MgTaGe, (001)-oriented film, about 14 Å thick (on the ordered crystal's own axes), with In for the outermost Mg / HISS / electronic DOS in a window of about ±0.2 eV centered on the Fermi energy: 0.468 states/eV per atom
Sr2Pd (I4/mcm), (101) surface, 5.1 Å film / PBEsol / electronic DOS in a window of about ±0.2 eV centered on the Fermi energy: 0.552 states/eV per atom
ScTiGe4, (010)-oriented film, about 9 Å thick (on the ordered crystal's own axes), with La for the outermost Sc / r2SCAN / electronic DOS in a window of about ±0.2 eV centered on the Fermi energy: 0.501 states/eV per atom / degree of spin polarisation around EF: -7.81 % / largest local magnetic moment (spin contribution): 0.533 μ_B
ScNiAlN(100) surface (P4/nmm), 5.0 Å film / r2SCAN / electronic DOS in a window of about ±0.2 eV centered on the Fermi energy: 0.790 states/eV per atom
AuCu4(010) surface (Immm), 5.3 Å film / HSE06 / electronic DOS in a window of about ±0.2 eV centered on the Fermi energy: 0.246 states/eV per atom
Ba2AgO4(001) surface (I4/mmm), 19.3 Å film / r2SCAN+rVV10 / electronic DOS in a window of about ±0.2 eV centered on the Fermi energy: 0.153 states/eV per atom
Zr3RuFe2(101) surface (P4/mmm), 12.0 Å film / r2SCAN / electronic DOS in a window of about ±0.2 eV centered on the Fermi energy: 0.724 states/eV per atom / degree of spin polarisation around EF: -17.73 % / largest local magnetic moment (spin contribution): 2.916 μ_B
Hf2Au8Zn (Immm), (001) surface, 19.0 Å film / mBEEF / electronic DOS in a window of about ±0.2 eV centered on the Fermi energy: 0.364 states/eV per atom
MgNbCo2(110) surface (Fm-3m), 8.4 Å film / HISS / electronic DOS in a window of about ±0.2 eV centered on the Fermi energy: 0.386 states/eV per atom / degree of spin polarisation around EF: 14.36 % / largest local magnetic moment (spin contribution): 1.750 μ_B
Ir2Rh3 (P21/m), (010) surface, 7.6 Å film / HISS+SOC / electronic DOS in a window of about ±0.2 eV centered on the Fermi energy: 0.891 states/eV per atom
CaIr2B2(010) surface (Fddd), 6.9 Å film / r2SCAN / electronic DOS in a window of about ±0.2 eV centered on the Fermi energy: 0.378 states/eV per atom
NiGe (P6/mmm) / PBEsol / electronic DOS in a window of about ±0.2 eV centered on the Fermi energy: 0.628 states/eV per atom
CrMnAl2(110) surface (P4mm), 6.1 Å film / r2SCAN / electronic DOS in a window of about ±0.2 eV centered on the Fermi energy: 0.326 states/eV per atom
Sc6AgTe2(10-10) surface (P-62m), 13.5 Å film / HSE06 / electronic DOS in a window of about ±0.2 eV centered on the Fermi energy: 0.813 states/eV per atom
BaPtAuBiSb (P21/m) / r2SCAN+D3(BJ)+SOC / electronic DOS in a window of about ±0.2 eV centered on the Fermi energy: 0.324 states/eV per atom
Nb8V2Mo(100) surface (C2/m), 15.1 Å film / PBEsol / electronic DOS in a window of about ±0.2 eV centered on the Fermi energy: 1.317 states/eV per atom